LAK gives chalcopyrite magnesium germanium arsenide a median of the energy distribution of optical transitions of 4.222 eV.
LAK predicts that HgSnSeTe (P63mc) (at 4.5 GPa) (remark: doubtful: so small a gap may close between the k-points) has a median of the energy distribution of optical transitions of 3.260 eV.
PBEsol gives Pd3ZnO6 (#65) a median of the energy distribution of optical transitions of 2.338 eV.
r2SCAN predicts that K2NiF4-type Ba2ZrO4 (+1% uniaxial strain along [001]) has a median of the energy distribution of optical transitions of 8.800 eV, a total energy per atom referenced to zero strain of 0.707 meV atom⁻¹ and a uniaxial normal stress (compression negative) of 1.552 GPa.
PBEsol predicts that Li2TaBiO6 (R3) (+3% shear strain between [0001] and [11-20]) has a median of the energy distribution of optical transitions of 5.465 eV, a total energy per atom referenced to zero strain of 2.943 meV atom⁻¹ and a shear stress τ of 2.833 GPa.
r2SCAN+rVV10 gives cubic potassium cadmium fluoride (#221) a median of the energy distribution of optical transitions of 14.23 eV.
r2SCAN gives Ag5F4Br (#87) a median of the energy distribution of optical transitions of 5.826 eV.
rev-vdW-DF2 gives scandium(III) chloride (#59) a median of the energy distribution of optical transitions of 6.821 eV.